NbBC [No. 63] by DFT-PBEsol → enthalpy of formation -0.37 eV per atom
BaUO2F4 [I-4] by DFT-r2SCAN → enthalpy of formation -3.62 eV per atom
lithium fluoroborate [No. 141] by DFT-PBEsol → enthalpy of formation -2.94 eV per atom [observed: LiBF4 (P3121): formation enthalpy -1838.4 kJ/mol (298 K)]
KAg3S2 [No. 164] by r²SCAN+rVV10 → enthalpy of formation -0.43 eV per atom
Lu4RuOs [No. 97] by DFT-r2SCAN → enthalpy of formation -0.37 eV per atom
Ga7As5Se2Br2 [No. 44] by r²SCAN+rVV10 → enthalpy of formation -0.58 eV per atom
Ni4Ga3Si [No. 146] by DFT-r2SCAN → enthalpy of formation -0.43 eV per atom
Ti2NbAs [No. 131] by DFT-r2SCAN → enthalpy of formation -0.48 eV per atom
BaLa7Bi8 [No. 166] by r²SCAN+rVV10 → enthalpy of formation -1.25 eV per atom
Cs2PdI2Br4 [No. 44] by r²SCAN+rVV10 → enthalpy of formation -1.10 eV per atom
Ac2Th2O6Te [No. 139] by DFT-r2SCAN → enthalpy of formation -3.75 eV per atom
Pd3H4 [No. 166] by r²SCAN+rVV10 → enthalpy of formation -0.05 eV per atom
Li2CeMoN4 [No. 121] by DFT-r2SCAN → enthalpy of formation -0.96 eV per atom
ScMgSn [I4/mmm] by DFT-r2SCAN → enthalpy of formation -0.53 eV per atom
Sc2Ni3Si [No. 194] by DFT-r2SCAN → enthalpy of formation -0.73 eV per atom
BaMgTa2O6 [No. 225] by DFT-PBEsol → enthalpy of formation -2.64 eV per atom